gaseous SiF3(NH2), name: aminotrifluorosilane
functional: binary-encounter-Bethe (BEB) theory on Hartree-Fock orbitals with an ωB97M-V threshold
remark: not checked against measurements
total ionisation cross section σ_ion for 12 eV electrons: 0.0417 Å²
total ionisation cross section σ_ion for 15 eV electrons: 0.287 Å²
total ionisation cross section σ_ion for 20 eV electrons: 0.890 Å²
total ionisation cross section σ_ion for 30 eV electrons: 3.10 Å²
total ionisation cross section σ_ion for 50 eV electrons: 5.57 Å²
total ionisation cross section σ_ion for 70 eV electrons: 6.60 Å²

gaseous SiF2BrI, name: bromodifluoroiodosilane
functional: binary-encounter-Bethe (BEB) theory on Hartree-Fock orbitals with an ωB97M-V threshold
remark: not checked against measurements
total ionisation cross section σ_ion for 12 eV electrons: 0.429 Å²
total ionisation cross section σ_ion for 15 eV electrons: 2.02 Å²
total ionisation cross section σ_ion for 20 eV electrons: 4.66 Å²
total ionisation cross section σ_ion for 30 eV electrons: 8.46 Å²
total ionisation cross section σ_ion for 50 eV electrons: 11.5 Å²
total ionisation cross section σ_ion for 70 eV electrons: 12.0 Å²

gaseous GaCl3(NH3), name: amminetrichlorogallium
functional: binary-encounter-Bethe (BEB) theory on Hartree-Fock orbitals with an ωB97M-V threshold
remark: not checked against measurements
total ionisation cross section σ_ion for 12 eV electrons: 0.110 Å²
total ionisation cross section σ_ion for 15 eV electrons: 1.87 Å²
total ionisation cross section σ_ion for 20 eV electrons: 5.29 Å²
total ionisation cross section σ_ion for 30 eV electrons: 9.91 Å²
total ionisation cross section σ_ion for 50 eV electrons: 13.7 Å²
total ionisation cross section σ_ion for 70 eV electrons: 14.5 Å²

gaseous GeH3(CF3), name: (trifluoromethyl)germane
functional: binary-encounter-Bethe (BEB) theory on Hartree-Fock orbitals with an ωB97M-V threshold
remark: not checked against measurements
total ionisation cross section σ_ion for 12 eV electrons: 0.0101 Å²
total ionisation cross section σ_ion for 15 eV electrons: 0.441 Å²
total ionisation cross section σ_ion for 20 eV electrons: 1.69 Å²
total ionisation cross section σ_ion for 30 eV electrons: 4.34 Å²
total ionisation cross section σ_ion for 50 eV electrons: 6.94 Å²
total ionisation cross section σ_ion for 70 eV electrons: 7.84 Å²